DFT results

## tetragonal hafnium(IV) silicate (HfSiO4) in I41/amd, Y(Hf), total magnetization (μB): 1 for q = 0, 0 for q = -1
hybrid DFT (HSE06) results
remark: depends on the cell's size; such values missed their lab check
emission linewidth at 0 K for electron capture by the 0 charge state: 0.66 eV

## monoclinic HfO2 in P21/c, interstitial W, net spin 0 μB at charge +6 and 1 μB at charge +5
HISS results
remark: an unsure charge correction; such values missed their lab check
emission linewidth at 0 K for electron capture by the +6 charge state: 0.53 eV

## elemental silicon (Si), (Zn(Si)–O(i)) defect complex, spin-polarized, total moment 0 μB at charge state 0 and 1 μB at charge state -1, not the lowest-energy structure but a metastable one at charge state 0
HISS results
remark: such values missed their lab check
free-to-bound emission linewidth at 0 K (hole capture in charge state -1): 0.15 eV

## 4H-carborundum in P63mc, (S(C)–C(i)) defect complex, at the h site of C, total magnetic moment 1 μ_B for q = +1 and 0 μ_B for q = 0, metastable configuration for q = +1
DFT (r2SCAN) results
remark: it has rearranged away from the named sites; such values missed their lab check
emission linewidth at 0 K for electron capture by the +1 charge state: 0.39 eV

## low quartz (silicon(IV) oxide), (As(Si)–Zr(Si)) defect complex, total magnetization (μB): 1 for q = 0, 0 for q = -1
DD-r2SCAN results
remark: one charge is never the lowest (negative U); such values missed their lab check
emission linewidth at 0 K for electron capture by the 0 charge state: 0.67 eV
free-to-bound emission linewidth at 0 K (hole capture in charge state -1): 0.60 eV

## aluminium nitride (AlN), Pt(Al), total magnetization (μB): 3 for q = 0, 2 for q = -1
DD-r2SCAN results
remark: such values missed their lab check
emission linewidth at 0 K for electron capture by the 0 charge state: 0.44 eV
free-to-bound emission linewidth at 0 K (hole capture in charge state -1): 0.44 eV

## monoclinic ZrO2 in P21/c, interstitial N, net spin 0 μB at charge +5 and 1 μB at charge +4, in a metastable form at charge +5
hybrid DFT (HSE06) results
remark: a lower electronic state was found; one charge is never the lowest (negative U); an unsure charge correction; such values missed their lab check
emission linewidth at 0 K for electron capture by the +5 charge state: 0.56 eV

## alpha-Al2O3 in R-3c, N on O's site next to a vacancy of O, net spin 1 μB at charge +2 and 0 μB at charge +1, in a metastable form at charge +2
DFT (r2SCAN) results
remark: such values missed their lab check
emission linewidth at 0 K for electron capture by the +2 charge state: 0.78 eV